First-principles data

disilicon dinitride oxide (Si2ON2) (space group Cmc21, #36), point defect Bi_{Si} | DD-RSH-CAM | distance between Bi and its nearest neighbor O in the +1 charge state 1.94 Å | Bi dopant offset from the lattice site at q = +1 0.15 Å | distance between Bi and its nearest neighbor N in the 0 charge state 2.07 Å | Bi dopant offset from the lattice site at q = 0 0.40 Å | distance between Bi and its nearest neighbor N in the -1 charge state 2.12 Å | Bi dopant offset from the lattice site at q = -1 0.64 Å
alpha-quartz silicon(IV) oxide, point defect Bi_{Si} | DFT-r2SCAN | distance between Bi and its nearest neighbor O in the 0 charge state 2.07 Å | Bi dopant offset from the lattice site at q = 0 0.38 Å | distance between Bi and its nearest neighbor O in the -1 charge state 2.13 Å | Bi dopant offset from the lattice site at q = -1 0.76 Å | distance between Bi and its nearest neighbor O in the -3 charge state 2.19 Å | Bi dopant offset from the lattice site at q = -3 0.83 Å